HSE06 run on monoclinic Pd3Ta (space group P21/m) finished: electronic density of states near the Fermi level (within about 0.4 eV) = 0.328 states/eV per atom
r²SCAN run on orthorhombic Sr3AsSb(100) slab (space group Pmmn), 4.7 Å thin film finished: surface formation energy = 0.7 J/m2
HSE06 run on triclinic MoTa5Hf2C6 (space group P1) finished: electronic density of states near the Fermi level (within about 0.4 eV) = 0.197 states/eV per atom
r²SCAN run on Sn2HfS3Se3, free-standing 2D crystal finished: computed widest band gap in the vicinity of the Fermi level = 0.831 eV, computed highest occupied to lowest unoccupied eigenvalue gap = 0.831 eV